DFT results

| crystal | case | functional | remark | result |
|---|---|---|---|---|
| hydroxylated (101) face of α-cristobalite (SiO₂) bearing 4.9 Q³ silanols per nm² | etch step (*CH2)2(*O)SiF + HF(g) + H2O(g) → (*CH2)2SiF2 + *OH + H2O(g) (HF breaking the Si-O back bond, with H2O as the proton's relay; CH2 in place of two of the site's O neighbours), 1.63 nm² surface cell | r2SCAN+rVV10 | this method missed its lab check on barriers; a higher saddle may lie on the way; a lower path may exist; the saddle covers only a later part of the step | activation barrier (from the adsorbed state) 2.28 eV; transition-state energy (relative to the separated reactants) 0.88 eV |
| (2×1)-reconstructed Si(100) surface with each dimer atom capped by a single H | etch step H2O2(g) → H2O (near the surface, with no covalent bond to it) + O (on the site's neighbour Si and the site's own Si), with the surface's Si-Si (the named bond) parted (the first reaction of H2O2 near the Si-Si back bond of (*Si)2(*SiH)Si(OH)), 1.18 nm² surface cell | r2SCAN+rVV10 | this method missed its lab check on barriers; a lower path may exist; another bond may react more easily | activation barrier (from the adsorbed state) 0.76 eV; transition-state energy (relative to the separated reactants) 0.25 eV; reverse barrier 5.64 eV |
| (2×1)-reconstructed Ge(100) surface with each dimer atom capped by a single H | etch step (*Ge)2(*GeH)Ge(OH) + H2O(g) + NH3(g) → (*Ge)(*GeH)Ge(OH)2 + *GeH + NH3(g) (H2O breaking the Ge-Ge back bond, with NH3 as the proton's relay), 1.28 nm² surface cell | rev-vdW-DF2//r2SCAN+rVV10 | r2SCAN+rVV10 missed its lab check on barriers; a barrierless path may exist | activation barrier (from the adsorbed state) 1.72 eV; transition-state energy (relative to the separated reactants) 0.70 eV; reverse barrier (from the adsorbed products) 0.64 eV |
| amorphous-phase TiSi₂O₆ | reaction Si-O + NH3 → Si-NH2 + H-O of one molecule with one Si-O bond, attack on Si bonded to 4 O, cleaving one typical 1.63 Å bond to O that bridges 2 Si at 126° | r2SCAN on r2SCAN+rVV10 geometries | barely checked against measurements; a learned potential made the glass; other bonds change too; probably about 0.2 eV too low, to judge by coupled cluster on molecules; the search is unsure in glasses with a metal; includes the molecule's move from another atom, where it may react more easily | activation barrier (from the molecule's lowest state beside the bond) 2.37 eV |
| 3C-SiC(001)-2×1 with H on all other surface sites | reaction CH3* → CH2* + H* (decomposition of an adsorbed fragment; the group's H moves to a surface Si atom that is bonded to its site) at the two atoms of one dimer (Si-CH3 and bare Si), 1.52 nm² surface cell | RPBE//r2SCAN+rVV10 | r2SCAN+rVV10 missed its lab check on barriers | activation barrier 2.26 eV; reverse barrier 1.60 eV |
| Si₃N₄ (amorphous, surface F: 4.3 nm⁻², surface NH: 4.3 nm⁻²) | etch step (*N)SiF3 + CHF3(g) → *N(CHF2) + SiF4(g) (CHF3 breaking the last Si-N back bond; once the site has reacted with 2 HF), Si site, reactant r(Si-F) = 1.57, 1.58, 1.58 Å and r(Si-N) = 1.67 Å, rupture of the 1.67 Å bond, A_cell = 1.16 nm² | rev-vdW-DF2//r2SCAN+rVV10 | r2SCAN+rVV10 missed its lab check on barriers; its edge-sharing tetrahedra may be unusually reactive; one patch of a glass that a learned potential made; one site of one small amorphous model; the surface is metastable, as it has a lower form | activation barrier (from the adsorbed state) 2.67 eV; transition-state energy (relative to the separated reactants) 2.30 eV; reverse barrier (from the adsorbed products) 3.20 eV; overall barrier (largest rise from any state to a later one, desorption included) 2.67 eV |
| otherwise clean Si0.5Ge0.5(001)-2×1, strained to the lattice of Si (−2.0%) | reaction BCl* → B* + Cl* (decomposition of an adsorbed fragment; the group's Cl moves to a surface Ge atom that is bonded to its site) bridging neighbouring atoms of two dimers in one row (Si and Si), 2.36 nm² cell | r2SCAN+rVV10 | this method missed its lab check on barriers; a state with two lone dangling bonds may have a lower, spin-polarized form; one random arrangement of the alloy; the reference surface relaxed to a lower form | activation barrier 1.39 eV; reverse barrier 0.98 eV |
| a-Si₂N₂O (1.7 NH₂ nm⁻², 3.4 OH nm⁻², 3.4 NH nm⁻²) | etch step (*N)(*O)2Si(NH2) + HF(g) → (*N)(*O)2SiF + NH3(g) (HF replacing NH2), Si site, starting coordination 2 O (1.63, 1.64 Å) + 2 N (1.71, 1.72 Å), rupture of the 1.71 Å bond, lateral cell area 1.18 nm² | HSE06-D3(BJ)//r2SCAN+rVV10 | r2SCAN+rVV10 missed its lab check on barriers; its edge-sharing tetrahedra may be unusually reactive; one patch of a glass that a learned potential made; one site of one small amorphous model; the surface is metastable, as it has a lower form | activation barrier (from the adsorbed state) 0.68 eV; transition-state energy (relative to the separated reactants) -0.24 eV; reverse barrier (from the adsorbed products) 1.12 eV |
| bare In0.5Ga0.5As(110) | etch step CHF3(g) → CHF2 (on 1 As) + F (on 1 Ga) (CHF3 breaking its C-F bond), 1.46 nm² cell | rev-vdW-DF2//r2SCAN+rVV10 | not checked against measurements; the alloy is an ordered stand-in | activation barrier (from the adsorbed state) 1.15 eV; transition-state energy (relative to the separated reactants) 0.92 eV; reverse barrier 1.58 eV; overall barrier (largest rise from any state to a later one) 1.15 eV |
| bare Co(0001) | reaction Cl* + H* → HCl (ligand's removal by adsorbed hydrogen; following HCl → Cl* + H*), 0.84 nm² cell | rev-vdW-DF2//r2SCAN+rVV10 | not checked against measurements | activation barrier 1.77 eV; reverse barrier (from the adsorbed products) 0.00 eV; overall barrier (largest rise from any state to a later one, desorption included) 1.98 eV |
| clean (2×2)-reconstructed GaN(000-1) with gallium adatoms | reaction PH3(g) → PH2* + H* (dissociative adsorption; PH2 goes to the Ga adatom and H to the N rest atom) at an adatom and the nearest rest atom (bare Ga and bare N), 1.05 nm² surface cell | r2SCAN+rVV10 | this method missed its lab check on barriers; no saddle was found | activation barrier (from the start of the path) 0.00 eV |
| otherwise pristine GaP(110) surface | reaction Al(CH3)2* → AlCH3* + CH3* (decomposition of an adsorbed fragment; the group's CH3 moves to a surface Ga atom that is bonded to its site, and its Al atom bonds to a surface P atom that is two bonds from its site) at two bonded surface atoms (Ga-CH3 and P-Al(CH3)2), 1.25 nm² supercell | RPBE//r2SCAN+rVV10 | r2SCAN+rVV10 missed its lab check on barriers; the surface rearranged as it relaxed | activation barrier (from the start of the path) 0.45 eV; reverse barrier 0.05 eV |